First-principles data

* KGaP2S7 [C2]: r2SCAN with spin–orbit coupling valence spin splitting 8 meV, conduction spin splitting 0.00 meV
* TlNO3-II [P31]: r2SCAN with spin–orbit coupling valence spin splitting 1 meV, conduction spin splitting 22 meV, conduction spin splitting coefficient α 0.21 eV Å
* C6H10Cu4I4N8S2 [P-1]: r2SCAN with spin–orbit coupling valence spin splitting 0.00 meV, valence spin splitting coefficient α 0.00 eV Å, conduction spin splitting 0.00 meV, conduction spin splitting coefficient α 0.00 eV Å
* K4HgP2 [R-3m]: r2SCAN with spin–orbit coupling valence spin splitting 0.00 meV, valence spin splitting coefficient α 0.00 eV Å, conduction spin splitting 0.00 meV, conduction spin splitting coefficient α 0.00 eV Å
* BaCa(HPO4)2 [P2_1/c]: r2SCAN with spin–orbit coupling valence spin splitting 0.00 meV, valence spin splitting coefficient α 0.00 eV Å, conduction spin splitting 0.00 meV, conduction spin splitting coefficient α 0.00 eV Å
* TlBiP2S6 [P21]: r2SCAN with spin–orbit coupling valence spin splitting 0.00 meV, conduction spin splitting 260 meV, conduction spin splitting coefficient α 1.3 eV Å
* C12H8Br2N2O2 [P2_1/c]: r2SCAN with spin–orbit coupling valence spin splitting 0.00 meV, valence spin splitting coefficient α 0.00 eV Å, conduction spin splitting 0.00 meV, conduction spin splitting coefficient α 0.00 eV Å
* Li4CaN2 [I4_1/amd]: r2SCAN with spin–orbit coupling valence spin splitting 0.00 meV, valence spin splitting coefficient α 0.00 eV Å, conduction spin splitting 0.00 meV, conduction spin splitting coefficient α 0.00 eV Å